Simulation summary

Lead on the hafnium site in baddeleyite-type HfO2 (total magnetization (μB): 1 for q = +1, 0 for q = 0) was studied in DFT-HSE06 (remark: such values missed their lab check), where its accepting-mode phonon energy ħΩ for charge state +1, along the +1/0 configuration coordinate equals 25 meV, its Franck–Condon energy E_FC in final charge state 0, from the ground-state geometry of initial charge state +1 equals 1.22 eV, its Huang–Rhys factor S for relaxation in charge state 0 from the geometry of charge state +1 equals 36, its accepting-mode phonon energy ħΩ for charge state 0, along the +1/0 configuration coordinate equals 29 meV and its emission linewidth at 0 K for electron capture by the +1 charge state equals 0.54 eV. Within rev-vdW-DF2//r2SCAN+rVV10, the reaction [C4H9S]* + Mo(CO)6 → [C4H9S]Mo(CO)5* + CO at a full inhibitor layer of butanethiol (bound by BuSH → C4H9S* + ½ H2; 5.9 per nm²) on bare Mo(110) (1.54 nm² cell) (remark: not checked against measurements; a structure isn't fully relaxed; from a constrained structure, not a true saddle) is found to have an E_TS − E(separated reactants) of 4.95 eV and an activation barrier relative to the adsorbed state of 5.26 eV.